We ran r2SCAN on the CoPrB(100) surface (space group P4/nmm) (remark: on (100), N next to Pr, H to B and Pr) and found that its kinetic barrier to dissociation of surface-bound NH₃ with the r2SCAN meta-GGA is 0.52 eV, its r2SCAN saddle-point energy for NH₃ dissociation is -0.46 eV and its adsorption energy ΔE_ads of NH₃ dissociated into neighboring fragments, calculated with r2SCAN is -2.12 eV.
We ran r2SCAN on the GaSrGe(101̄4) surface (space group P6₃/mmc) (remark: on (10−14), N next to Sr, H to Ge and Sr) and found that its kinetic barrier to dissociation of surface-bound NH₃ with the r2SCAN meta-GGA is 1.05 eV, its r2SCAN activation energy for NH₃ dissociation from the gas phase is 0.25 eV and its r2SCAN saddle-point energy for NH₃ dissociation is 0.253 eV.
When the (112) surface of CaZn2Al2 (space group I4/mmm) is calculated with r2SCAN (remark: on (112), N next to Al and Ca, H to Ca and Zn), the kinetic barrier to dissociation of surface-bound NH₃ with the r2SCAN meta-GGA is 1.29 eV, the r2SCAN activation energy for NH₃ dissociation from the gas phase is 0.48 eV, the adsorption energy ΔE_ads of NH₃ dissociated into neighboring fragments, calculated with r2SCAN is -0.68 eV and the r2SCAN saddle-point energy for NH₃ dissociation is 0.484 eV.
When the Yb₃Ge₅(101̄0) surface (space group P6̄2m) is calculated with r2SCAN (remark: on the YbGe side of (10−10), N next to Yb, H to Ge and Yb), the kinetic barrier to dissociation of surface-bound NH₃ with the r2SCAN meta-GGA is 1.06 eV, the adsorption energy ΔE_ads of NH₃ dissociated into neighboring fragments, calculated with r2SCAN is -0.87 eV and the r2SCAN saddle-point energy for NH₃ dissociation is -0.103 eV.
We ran r2SCAN on the ZnLa₃O(101) surface (space group Imma) (remark: on the La side of (101), next to La) and found that its kinetic barrier to dissociation of surface-bound NH₃ with the r2SCAN meta-GGA is 0.69 eV, its adsorption energy ΔE_ads of NH₃ dissociated into neighboring fragments, calculated with r2SCAN is -2.44 eV and its r2SCAN saddle-point energy for NH₃ dissociation is -0.089 eV.
We ran r2SCAN on the (110) surface of Cu2ZrIn (space group Fm-3m) (remark: on (110), N next to Zr, H to Cu and Zr) and found that its kinetic barrier to dissociation of surface-bound NH₃ with the r2SCAN meta-GGA is 1.08 eV, its adsorption energy ΔE_ads of NH₃ dissociated into neighboring fragments, calculated with r2SCAN is -1.69 eV and its r2SCAN saddle-point energy for NH₃ dissociation is -0.269 eV.
We ran r2SCAN on the (112) surface of SrNiIn4 (space group Cmcm) (remark: on (112), N next to Ni and Sr, H to Ni) and found that its kinetic barrier to dissociation of surface-bound NH₃ with the r2SCAN meta-GGA is 0.87 eV, its r2SCAN activation energy for NH₃ dissociation from the gas phase is 0.08 eV and its r2SCAN saddle-point energy for NH₃ dissociation is 0.08 eV.
When the (0001) surface of Ca5InAl5 (space group P-6m2) is calculated with r2SCAN (remark: on the Ca side of (0001), N next to Ca, H to Al and Ca), the kinetic barrier to dissociation of surface-bound NH₃ with the r2SCAN meta-GGA is 1.09 eV, the r2SCAN activation energy for NH₃ dissociation from the gas phase is 0.34 eV, the adsorption energy ΔE_ads of NH₃ dissociated into neighboring fragments, calculated with r2SCAN is -1.06 eV and the r2SCAN saddle-point energy for NH₃ dissociation is 0.339 eV.
We ran r2SCAN on the Al₄CoFe₂(001) surface (space group C2/m) (remark: on (001), nearest to Al and Fe) and found that its kinetic barrier to dissociation of surface-bound NH₃ with the r2SCAN meta-GGA is 0.74 eV, its r2SCAN saddle-point energy for NH₃ dissociation is -0.384 eV and its adsorption energy ΔE_ads of NH₃ dissociated into neighboring fragments, calculated with r2SCAN is -1.53 eV.
When the ZnNi₃Pr₄(001) surface (space group Pmm2) is calculated with r2SCAN (remark: on the first side of (001), N next to Pr, H to Ni and Pr), the kinetic barrier to dissociation of surface-bound NH₃ with the r2SCAN meta-GGA is 0.63 eV, the adsorption energy ΔE_ads of NH₃ dissociated into neighboring fragments, calculated with r2SCAN is -1.78 eV and the r2SCAN saddle-point energy for NH₃ dissociation is -0.041 eV.